one N atom replacing one O atom in amorphous Ga-Zn oxide (Ga:Zn atomic ratio 1:5), O site originally coordinated by Ga (1.82 Å) and three Zn (1.94, 2.07 and 2.11 Å) / hybrid DFT (HSE06) (remark: a learned potential made the glass; not checked against measurements, and a related check on crystals missed; a single hole may be bound too weakly; one site in one model; includes a lasting rearrangement of the glass) / effective correlation energy U: -0.47 eV
InGaZnO₄ in the amorphous phase, H atom (neighbours Zn at 1.67 Å (which has 4 O), In at 1.91 Å (5 O); nearest O at 2.31 and 2.31 Å) with the most spin in its sphere at interstitial H (charge 0; as H on metal; nearest metals Zn at 1.7 Å, In at 1.9 Å, Ga at 2.8 Å, Zn at 2.8 Å and In at 2.9 Å) / LAK on r2SCAN geometries (remark: a learned potential made the glass; the structure isn't a minimum in HSE06; this form is never the stable one in HSE06) / net s spin on the atom (in its PAW sphere): 0.148 electrons
clean (0001) surface of ruthenium, Ru atom (bonded to 8 C, and to 3 Ru of the surface) of intact adsorbed RuCp2, surface coverage 0.99 nm⁻² / PBEsol ΔSCF on r2SCAN+rVV10 geometries (remark: not checked against measurements; partly dissociated, with a bond stretched by over 18%; at best metastable, as a reacted form is lower; less sure for a transition metal in a compound) / core-level Ru 3d5/2 binding-energy shift (relative to Ru bonded to 10 C in gaseous RuCp2, after adding the adsorbate-free surface's work function): -0.61 eV
Dy-substituted anatase TiO₂ with 2 Dy on the Ti sublattice and 1 vacancy on the O sublattice per 12 f.u., most stable ordering identified (P1), optimized at zero stress, undistorted anatase axes labeled so that a ≤ b, single-domain state at 0 K and fixed strain / r2SCAN+rVV10 with PBEsol's Born charges and ε∞ (remark: this method missed its lab check; the anatase cell is partly reconstructed) / lowest principal static permittivity: 24.6 / middle principal static permittivity: 27.4 / highest principal static permittivity: 37.9
amorphous oxide of In and Zn in the atomic ratio 1:2, O atom (bonded to 4 Zn; 3.45 Å from the defect) at interstitial H (charge -1; as H on metal; nearest metals Zn at 1.7 Å, Zn at 1.8 Å, In at 2.1 Å, Zn at 3.1 Å and Zn at 3.7 Å) / DFT (r2SCAN) (remark: not checked against measurements; a learned potential made the glass; usually not the lowest form at this charge; without the cell's charged background, about 0.2 eV higher per unit of positive charge; with the core hole its sign may differ) / initial-state O 1s binding-energy shift (relative to its element's mean in the defect-free film): -0.03 eV / initial-state O 1s binding-energy shift (relative to the same atom without the defect): -0.20 eV
gaseous InMe2(nBu), name: butyldimethylindium / ωB97X-D3(BJ) / zero-point energy: 5.249 eV
gaseous Ru(MeCp), name: (methylcyclopentadienyl)ruthenium / ωB97M-V//ωB97X-D3(BJ) (remark: a ground state's spin is unsure) / change in the anion's energy on relaxing from the neutral's geometry: -0.01 eV
gas-phase ion-pair formation e⁻ + GaMe(SH) → GaMe⁺ + SH⁻ + e⁻ / ωB97M-V//ωB97X-D3(BJ) (remark: not checked against measurements) / thermochemical threshold energy at 0 K: 7.53 eV
elementary step Nb(CH₃O)₄* + * → Nb(CH₃O)₃* + CH₃O* on Si-terminated NbSi₂(101̄2) / harmonic transition-state theory on r2SCAN+rVV10//rev-vdW-DF2 (remark: the same calculation in rev-vdW-DF2 missed its lab check on barriers; no saddle was found on the path) / log10 of the backward rate constant in s⁻¹ (300 °C, per site at unit coverages): 7.8
monoclinic hafnium oxide (P2₁/c, no. 14), nearest-neighbor Si_Hf–Vac_O pair, O site (3 × Hf, 2.04–2.14 Å) + O site (4 × Hf, 2.14–2.25 Å), q = +2 / DFT (r2SCAN) (remark: such values missed their lab check, which had only other elements; the frozen core may make Hf's shifts 10 to 20% too large) / initial-state Hf 4f binding-energy shift from the perfect crystal (one atom 2.3 Å from the defect's centre): 0.58 eV / initial-state Hf 4f binding-energy shift from the perfect crystal (one atom 2.9 Å from the defect's centre): 0.22 eV / initial-state Hf 4f binding-energy shift from the perfect crystal (one atom 3.2 Å from the defect's centre): 0.34 eV / initial-state Hf 4f binding-energy shift from the perfect crystal (one atom 3.4 Å from the defect's centre): 0.71 eV / initial-state Hf 4f binding-energy shift from the perfect crystal (one atom 4.7 Å from the defect's centre): 0.70 eV
non-crystalline SiO₂ carrying 4.1 Si-CH₃ terminations per nm² of surface, surface Si atom (bonded to 3 O, and to Cl of the adsorbate; 1.2 Å below the adsorbate-free surface's top heavy atom) beside reacted Cl2 (split into CH3Cl (with CH3 from the slab, with no bond to the surface) and Cl (on Si)), surface coverage 0.69 nm⁻² / HSE06 ΔSCF on r2SCAN+rVV10 geometries (remark: its lab check passed, but had no case like this; one small patch, and a learned potential made the glass; other products may be lower) / core-level Si 2p3/2 binding energy (from the vacuum level of the adsorbate-free surface, calibrated to one measured line): 108.39 eV / core-level Si 2p3/2 binding-energy shift (relative to the substrate's own line): 0.28 eV
Mo(CO) adsorbed on Si-terminated tetragonal MoSi2(112) / optB88-vdW//rev-vdW-DF2 (remark: the same calculation in rev-vdW-DF2 missed its lab check) / formation energy (against Mo(s), CH4(g), H2O(g) and H2(g)): 1.40 eV